We ran harmonic transition-state theory on RPBE//rev-vdW-DF2 on the reaction Ru(tmm)(CO)3* → Ru(CO)3* + tmm* on Ru(0001) precovered with 1.9 tmm per nm² (1.59 nm² cell, tmm: trimethylenemethane) (remark: DFT didn't follow the whole path; may be too fast, as any rise to the separated fragments isn't counted) and found that its base-10 logarithm of the forward reaction rate constant in s⁻¹ at 200 °C is -3.5, its base-10 logarithm of the forward reaction rate constant in s⁻¹ at 300 °C is -0.7, its base-10 logarithm of the forward reaction rate constant in s⁻¹ at 400 °C is 1.4 and its log10 γ (reaction probability per gas-phase collision with the surface, no blocking by the layer, 300 °C) is -17.5. We ran harmonic transition-state theory on optB88-vdW//rev-vdW-DF2 on CHCCH* → CHC* + CH* on Mo(321) (remark: the same calculation in rev-vdW-DF2 missed its lab check on barriers) and found that its base-10 logarithm of the forward reaction rate constant in s⁻¹ at 200 °C is 5.8, its base-10 logarithm of the forward reaction rate constant in s⁻¹ at 300 °C is 7.1, its base-10 logarithm of the forward reaction rate constant in s⁻¹ at 400 °C is 8.1 and its log10(k$_{rev}$/s⁻¹) at 300 °C, per site at unit coverages is 2.3.